AlGaMgSSeTe<sub>2</sub> (space group P1, #1) by SevenNet-0 (machine-learned potential) → Hill shear modulus 13.12 GPa, aggregate Young's modulus Y (VRH) 33.91 GPa, maximum zone-centre phonon frequency ω<sub>max</sub> of the modelled cell 379.5 cm^-1, enthalpy of mixing ΔH<sub>mix</sub> from the P1 end members MgGaAlSe<sub>2</sub>Te<sub>2</sub> and MgGaAlS<sub>2</sub>Te<sub>2</sub> 0.114 meV per atom, Poisson's ratio (Voigt–Reuss–Hill average) 0.292, isotropic aggregate V<sub>P</sub> 3.318 km/s
BaO<sub>6</sub>PbW<sub>2</sub> (space group Fm-3m, #225) by r²SCAN → density 10.32 g/cc, average nearest-neighbor distance ⟨d<sub>NN</sub>⟩ 2.177 angstrom, unit-cell edge length a 8.043 angstrom, mean interatomic distance between barium and its 12 nearest neighbouring atoms 2.844 angstrom, mean interatomic distance between lead and its 12 nearest neighbouring atoms 2.844 angstrom
In5GaSe3S3 (space group P3m1), +0.75% biaxial strain in the (0001) plane by rVV10 (remark: without LO-TO splitting) → highest phonon wavenumber at q = 0 (without LO–TO splitting) 262 cm^-1
AgCd<sub>2</sub>SrZn (space group Fmm2, #42) by r²SCAN → atomic volume 24 Å3/atom
AuBaIn<sub>3</sub> (space group I4mm, #107) by PET-MAD-S 1.6 (machine-learned potential) → E<sub>f</sub> -0.6 eV atom⁻¹
Cs<sub>2</sub>F<sub>6</sub>RbRh (space group R-3, #148) by LDA → atomic volume 18 Å3/atom
Ag<sub>3</sub>BaGe (space group I4mm, #107) by PBEsol → calculated electronic band gap 0.0 eV
MgK2ZnH4F2 (space group I4/mmm) by r²SCAN → conduction-band effective mass 0.41 m0
tetraphosphorus triselenide (space group Pnma, #62) by r2SCAN+D3(BJ) → calculated direct band gap 1.808 eV
AuGeLa<sub>2</sub> (space group Fm-3m, #225) by HSE06 (remark: without LO-TO splitting) → highest phonon wavenumber at q = 0 (without LO–TO splitting) 117 cm^-1
Ca2BiSbO6 (space group R-3) by MACE-MPA-0 (machine-learned potential) → c<sub>44</sub> 55.50 GPa, Poisson's ratio (Voigt–Reuss–Hill average) 0.294, isotropic aggregate V<sub>P</sub> 5.812 km/s, transverse acoustic velocity v<sub>T</sub> in polycrystalline form 3.139 km/s, Θ<sub>D</sub> (elastic) 427.7 K
BiI<sub>3</sub>Zn<sub>3</sub> (space group Pm, #6) by MS-PBEl (remark: doubtful: it includes the strain energy of another functional's geometry) → E<sub>f</sub> -0.3 eV atom⁻¹
B3AlP3As (space group Amm2), at 1.5 GPa by HSE06 → atomic volume 14 Å3/atom
titania (space group P3<sub>2</sub>21, #154) by PBEsol → density 2.244 g/cc, average nearest-neighbor distance ⟨d<sub>NN</sub>⟩ 1.808 angstrom, unit-cell edge length a 5.713 angstrom, lattice parameter c 6.273 angstrom, ⟨d<sub>NN</sub>⟩ (Ti site, 4-fold coordination) 1.808 angstrom [experimental value: TiO2 (rutile, P42/mnm): density 4.26 g/cm³ (specific gravity)]
AsBiSeTe<sub>2</sub> (space group P2/m, #10) by r2SCAN+D3(BJ) → maximum zone-centre phonon frequency ω<sub>max</sub> of the modelled cell 193.4 cm^-1
Al<sub>3</sub>In<sub>3</sub>Y<sub>2</sub> (space group Pmmm, #47) by PBEsol → electrical resistivity at 300 K 12 μΩ-cm
wolframite-type scandium orthotantalate, +0.75% biaxial strain parallel to (010) by r²SCAN → strain energy per atom 1.377 meV per atom, half-trace of the in-plane stress tensor (compression negative) 2.520 GPa
Ga3AlN3P (space group P3m1) by LAK → E<sub>f</sub> -0.6 eV atom⁻¹
2H-YCuO2 (space group P63/mmc), +1% biaxial strain in the (0001) plane by MACE-MPA-0 (machine-learned potential) → atomic volume 16 Å3/atom
CaS<sub>4</sub>Sr<sub>3</sub> (space group P4/mmm, #123) by PBEsol → E<sub>f</sub> -2.2 eV atom⁻¹
N<sub>2</sub>O<sub>3</sub>Si<sub>3</sub> (space group Cmcm, #63) by PBEsol → conduction-band effective mass 0.50 m0
AlO<sub>7</sub>ScSi<sub>2</sub> (space group C2, #5) by PBEsol (remark: without LO-TO splitting) → highest phonon wavenumber at q = 0 (without LO–TO splitting) 1080 cm^-1
NiSn<sub>4</sub> (space group I4/mmm, #139), -1.2% biaxial strain parallel to (001) by r²SCAN → mean density of states in a window of roughly ±0.2 eV centred on E<sub>F</sub> 0.440 states/eV per atom, half-trace of the in-plane stress tensor (compression negative) -2.061 GPa
AlCdInS<sub>4</sub> (space group I-4, #82) by PET-OMat-S (machine-learned potential) → transverse acoustic velocity v<sub>T</sub> in polycrystalline form 1.669 km/s, Θ<sub>D</sub> (elastic) 185.3 K